[v2-sregTM] rhombohedral Ge₇Si₄C₃ [R3m]: calculated E_gap = 0.00 eV